DFT results

With rev-vdW-DF2, we obtain for the band of the C-O stretch of O bonded to C and Hf (mixed with the Si-O stretch of O bonded to Hf and Si; the lower in wavenumber of 2 such; one mode per cell) at the reacting site after the step O-HfCl3* + iPrOH → O-HfCl2(OiPr)* + HCl (earlier: HfCl4 binds at O-H and loses Cl as HCl) on α-cristobalite SiO2(101) with 4.9 single silanols per nm² (1.6 nm² cell) (remark: such values missed their lab check in r2SCAN+rVV10; the product may have lower forms) a harmonic vibrational wavenumber ν̃ of 1000 1/cm.

With PBEsol, we obtain for the band of the O-H stretch of hydrogen-bonded OH bonded to two Hf (the higher in wavenumber of 2 such; one mode per cell) at the reacting site after the step O-H* + MoO2Cl2 → O-MoO2Cl* + HCl on hydroxylated m-HfO2(001) with 7.6 bridging OH/nm² (1.1 nm² cell) (remark: not checked against measurements; the product may have lower forms) a surface-normal component of the infrared intensity per cell of 1.6 km/mol.

Calculations on HCHO(ads) → CH2(ads) + O(ads) on Mo(110) at a CO precoverage of 12.5 nm⁻² (1.12 nm² cell) with harmonic transition-state theory on RPBE//rev-vdW-DF2 (remark: the reactant is unbound in this method, so this means little) yield a lg(k_fwd/s⁻¹) at 200 °C of 3.5, a lg(k_fwd/s⁻¹) at 300 °C of 5.3 and a lg(k_fwd/s⁻¹) at 400 °C of 6.5.

With HSE06 on r²SCAN geometries, we obtain for sulfur on the arsenic sublattice at the Al-core 30° Shockley partial dislocation in aluminium arsenide (AlAs) (No. 216) (Burgers vector 1/6⟨112⟩, line along ⟨110⟩, glide plane (111), core structure: glide set, with its core atoms paired along the line, one defect per 16.1 Å of line) (remark: the same calculation in r2SCAN missed its lab check in Si; includes the potential of a charged line, which depends on the cell) a dislocation binding energy for a Fermi level 0.86 eV above the valence band maximum, positive if attractive of 0.54 eV and a dislocation binding energy for a Fermi level 1.83 eV above the valence band maximum, positive if attractive of 0.54 eV.

Calculations on the reaction TiCp2* + H* → Ti(Cp)* + CpH* on Si-terminated TiSi(210) (axes b < c < a) with RPBE//rev-vdW-DF2 (remark: the surface itself rearranges; the path may rise further; a lower minimum lies just before the saddle; only an estimate, as no saddle converged) yield a barrier height from the separately adsorbed reactants of 1.32 eV.

Calculations on an In atom (bonded to 6 O; to 5 O without the defect; 2.63 Å from the defect) at interstitial H (charge -1; as a hydroxyl; nearest metals In at 2.6 Å, Zn at 2.8 Å, In at 2.8 Å, In at 2.9 Å and In at 3.0 Å) in amorphous In-Ga-Zn oxide (In:Ga:Zn = 3:1:1) with HSE06 on r²SCAN geometries (remark: such values missed their lab check, which had only other elements; a learned potential made the glass; it may ionize in a larger cell; metals trap two of the electrons, and in HSE06 such forms are almost never as stable as charge +1; includes a lasting rearrangement of the glass) yield a ¹¹⁵In NMR quadrupolar coupling parameter C_Q of -261 MHz.

Calculations on Cl_O in amorphous In-Ga-Zn-O (In:Ga:Zn = 3:2:1) (at an O site originally bonded to Zn at 2.01 Å, In at 2.04 Å, In at 2.10 Å) with DD-PBE0 (remark: a learned potential made the glass; not checked against measurements; one site in one model) yield a Fermi level, counted upwards from the conduction band minimum, at which the ion takes two electrons and parts into a neutral O vacancy and a distant ion (charge +1) of 0.15 eV.

With TASK on r²SCAN geometries, we obtain for tungsten-doped anatase TiO2 (I41/amd), 6.25% Ti-site substitution, 1.8×10²¹ cm⁻³ (periodic array of neutral dopants, at the undoped r2SCAN lattice, no spin-orbit coupling) (remark: not checked against measurements) a rigid-band EF − E_CBM of the pure host at equal electron concentration of 0.592 eV and a DOS(EF) of the pristine host under equivalent rigid-band electron doping of 1.5e+22 per eV per cm³.

With r²SCAN+rVV10//rev-vdW-DF2, we obtain for solid Ca(C5Me5)2(thf)2 (molecular crystal, space group C2/c, 4 formula units per primitive cell, hypothetical packing copied from the Sr analogue) (remark: the same calculation in rev-vdW-DF2 missed its lab check on differences between like compounds) a sublimation energy at 0 K without ZPE of 177.3 kJ mol⁻¹ and a ΔH_sub(298 K) estimated as ΔE_static − 2RT of 172.3 kJ mol⁻¹.

With PW6B95-D3(BJ)//ωB97X-D3(BJ), we obtain for the bimolecular gas-phase exchange GeH4 + Al(C2H5)3 → GeH3CH2CH3 + AlH(C2H5)2 (remark: not checked against measurements) an enthalpy change of the reaction at 298 K of 9.0 kJ mol⁻¹.

With ωB97M-V//ωB97X-D3(BJ), we obtain for gaseous TaCl4(Me-amd) (name: tetrachloro(N,N'-dimethylacetamidinato)tantalum) a tantalum 5d content of the orbital containing the added electron in the relaxed negative ion of 69 %, a chlorine 3p content of the orbital containing the added electron in the relaxed negative ion of 17 %, a carbon 2p content of the orbital containing the added electron in the relaxed negative ion of 8 %, a contribution from outside the free atoms' occupied shells to the extra electron's orbital in the optimised anion of 5 % and an RMS orbital radius of the additional electron in the relaxed negative ion of 1.8 Å.

Calculations on an ordered monolayer of the amine C18H39N (R-NH2 → RNH2*, R = octadecyl) on bare Ru(0001) surface (3.97 molecules per nm², 1 per cell) with optB88-vdW on rev-vdW-DF2 geometries (remark: not checked against measurements; noisy by about 0.05 eV) yield a substrate workfunction (WF) before SAM deposition of 5.32 eV.

With LDA on r²SCAN+rVV10 geometries, we obtain for an unsupported 8-cation-layer (011) slab cleaved from ferroelectric o-Hf0.5Zr0.5O2 (Pca21) (polar axis c, Hf and Zr in alternate planes, at -3% biaxial strain, bare) (remark: not checked against measurements; it may have no barrier to the lower form; only metastable) a vacuum level of the positively polarized surface relative to the negatively polarized surface of -1.22 eV.

With HSE06 at r²SCAN's lattice, we obtain for the complex formed by an Y atom occupying an Al lattice site and the H interstitial in wurtzite aluminium nitride (charge +1, Cs symmetry, local vibrational mode: the 2nd highest of 4, a bend or wag of H across its bond to N) an ω_harm of 1021 1/cm.

Calculations on a 3-atom In cluster on monolayer MoSe2 (lowest form found, unreacted with the surface) with rev-vdW-DF2 (remark: the same calculation in r2SCAN+rVV10 missed its lab check) yield a cluster binding energy per atom vs. separated adatoms on the surface (positive = bound) of 0.31 eV, a detachment energy of one atom to an isolated adatom of 0.63 eV and a mean adsorption energy per atom relative to free atoms (positive = exothermic) of 1.48 eV.

With a collision-limit estimate on PBE0-D3(BJ), we obtain for the gas-phase reaction Cr(CO)5(PH3) → Cr(CO)4(PH3) + CO (remark: not checked against measurements) a common logarithm of an upper bound on the high-pressure-limit rate constant in s⁻¹ at 200 °C of -2.2, a common logarithm of an upper bound on the high-pressure-limit rate constant in s⁻¹ at 300 °C of 1.4 and a common logarithm of an upper bound on the high-pressure-limit rate constant in s⁻¹ at 400 °C of 4.0.

With DD-PBE0 on HSE06 geometries, we obtain for a Be atom occupying a Ga lattice site in beta-gallium sesquioxide (charge 0, spin 1/2, on the Ga site with 4 O at a mean 1.84 Å, about Cs symmetry, nucleus: Ga with 4 O at 1.83 to 1.87 Å, 3.36 Å from the atom with the most spin, mean of 2 alike) (remark: the isotropic part lacks core polarization) a ⁶⁹Ga isotropic hyperfine coupling of -2.69 MHz and a b(⁶⁹Ga) (axial hf term, A∥ = a + 2b) of 0.42 MHz.

Calculations on atomic Cl adsorbed on Ni-terminated δ-Ni2Si(100) (axes b < a < c) precovered with 5.7 Cl per nm² (1.05 nm² cell) with RPBE//rev-vdW-DF2 (remark: the same calculation in rev-vdW-DF2 missed its lab check on clean surfaces) yield an adsorption energy (negative values indicate binding) of -2.62 eV and a shift in adsorption energy vs. the clean surface (positive if weaker) of 0.46 eV.

Calculations on an extra W atom in hydrogenated amorphous silicon carbonitride (SiCN:H) with 21% H (mean over cells' lowest sites) with r2SCAN (remark: not checked against measurements; the glass is a bond-switching model; the guest binds to a flaw of the glass in some cells; inside a band) yield a (4+/3+) defect level above the top of the valence band of -0.83 eV.

Calculations on tin-doped InAlP2 (P-4m2) with [Sn_In] = 1.4×10²¹ cm⁻³ (12.5% of that sublattice) (ordered alloy, periodic array of neutral dopants, at the undoped r2SCAN lattice, no spin-orbit coupling) with LAK on r²SCAN geometries (remark: not checked against measurements; its carriers are neither clearly free nor bound) yield a computed average majority-spin Sn s-level energy in the gap above the valence-band edge of 2.24 eV, a computed bottom of the majority-spin Sn s level in the gap above the valence band edge of 1.96 eV, a computed top of the majority-spin Sn s impurity band in the band gap, measured from the valence band maximum of 2.41 eV, an occupation of the majority-spin Sn s level in the band gap of 86 % and a Sn character of the majority-spin Sn s level in the band gap of 29 %.

Calculations on a single indium atom on the clean, distorted (100) face of cubic TaN with rev-vdW-DF2 (remark: a soft, vacancy-free slab, unlike the real crystal) yield an adatom–N bond length (shortest) at the most stable site of 2.39 Å, an adatom z coordinate at its ground-state site, with the clean surface's topmost atom at z = 0 of 1.90 Å, a Bader charge at the preferred adsorption site of 0.06 e and a Hirshfeld spin moment (absolute value) of the adsorbed atom at its global-minimum adsorption site of 0.00 μB.

With r²SCAN+rVV10, we obtain for the etch step CHF3(g) → CHF2 (on 3 Re) + F (on 1 Re) (CHF3 breaking its C-F bond) on clean Re(0001) surface (1.05 nm² cell) a ΔE_ZPE for the barrier measured from the adsorbed state of -0.13 eV, a ZPE correction to the transition-state energy (vs. separated reactants) of -0.13 eV, a ZPE correction to the adsorption energy before reaction of 0.01 eV and a ZPE correction to the reaction energy (separated reactants → product) of -0.13 eV.

Calculations on the etch step (*As)2(*AsF)GaF → the surface without it + GaF(g) (GaF leaving; once the site has reacted with 1 F2) on clean GaAs(110) surface (1.35 nm² cell) with r²SCAN+rVV10 (remark: a structure isn't fully relaxed; it's only for a move to another site; the saddle may be that of another motion) yield an outward dipole moment of the cell at the TS relative to the unreacted surface of 0.09 e Å.

With PBE0-D3(BJ) on r²SCAN+rVV10 geometries, we obtain for the reaction Si-CH3 + CH3OH → Si-OCH3 + CH4 of one molecule with one Si-CH3 bond in methylated silica glass (SiCOH) with equal numbers of methyl groups and Si atoms (simulation cell Si22C22O33H66) (at one 1.86 Å bond picked as typical, with the attacked Si bonded to 2 O and 2 C, and the leaving C to 3 H and 1 Si at angles of 110°, 111° and 112° to the bond) (remark: not checked against measurements; the glass is a bond-switching model) an energy of the pre-reaction complex relative to the gas-phase molecule and the bare glass of -0.19 eV.